Computed values

- BaAuSbTe3 (space group P2_1/m, monoclinic), (010) face, t_film = 4.4 Å: HSEsol computed energy gap 1.38 eV
- In2Sb2Se3Te3 (space group P1), sheet, 2 layers: rVV10 computed energy gap 0.00 eV
- ordered V2Mo0.5W0.5Ni (space group Cmmm, orthorhombic): BEEF-vdW computed energy gap 0.00 eV
- Ba2CaMoO6 (space group C2/m): r2SCAN computed energy gap 2.58 eV
- Nb8Rh (space group I4/mmm, tetragonal), (110) face, t_film = 13.7 Å: HSE06 computed energy gap 0.00 eV
- IrSiTe (space group P2_1/c, monoclinic): HSEsol computed energy gap 1.59 eV
- LaRu2NiGa4 (space group R-3m), (10-10) surface, 3.6 Å film: r2SCAN computed energy gap 0.00 eV
- Y2Ge3N4O3, (100) film, about 8 Å thick (on the ordered crystal's own axes): HSE03 computed energy gap 1.67 eV